{"formula": "gaseous TaCl4(Me-amd)⁺", "case": "doublet, cation of: tetrachloro(N,N'-dimethylacetamidinato)tantalum", "xc": "ωB97X-D3(BJ)", "ZPVE [eV]": 3.717}
{"formula": "gaseous Ru(CO)4(py)⁺", "case": "doublet, cation of: tetracarbonyl(pyridine)ruthenium", "xc": "ωB97X-D3(BJ)", "ZPVE [eV]": 3.423}
{"formula": "gaseous PH2(hmds)", "case": "name: (bis(trimethylsilyl)amino)phosphine", "xc": "ωB97X-D3(BJ)", "ZPVE [eV]": 6.804}
{"formula": "gaseous Co(CO)(NO)(PMe3)⁺", "case": "doublet, cation of: carbonyl(nitrosyl)(trimethylphosphine)cobalt", "xc": "ωB97X-D3(BJ)", "ZPVE [eV]": 3.548}